First-principles data

| formula | symmetry | case | functional | calculated band gap [eV] | expt. |
|---|---|---|---|---|---|
| tetragonal Pt2TeI2 | No. 119 | - | HSE06 | 1.25 | - |
| AuScO2 | R-3m | - | GW (G0W0@r2SCAN) | 3.36 | - |
| orthorhombic Na2UO4 | No. 65 | - | HSE06 | 4.01 | - |
| rhombohedral SbTeI | No. 160 | start: r²SCAN | GW (G0W0@r2SCAN) | 1.27 | SbTeI (phase not stated): optical gap = 1.25 eV (along c, E parallel to c) |
| CaMgAsI | P3m1 | - | HSE06+D3 | 2.71 | - |
| monoclinic LiBeH3 | No. 5 | - | HSE06 | 5.70 | - |
| rhombohedral Ag3CuI3Br | No. 160 | - | DD-r2SCANH with spin-orbit coupling | 2.72 | - |
| β-K2SO4-type Tl2SeO4 | - | - | HSE06 | 4.47 | - |
| orthorhombic Ca2Si | No. 62 | - | HSE06 | 0.71 | band gap = 0.9 eV (298 K, from conductivity slope or optical absorption edge, not stated which) |
| orthorhombic SrAg2Tl | No. 63 | - | r²SCAN | 0.00 | - |
| orthorhombic Sr3Sc2O5I2 | No. 65 | - | DD-r2SCANH with spin-orbit coupling | 6.33 | - |
| orthorhombic BaMgTe2 | No. 26 | - | HSE06 | 2.21 | - |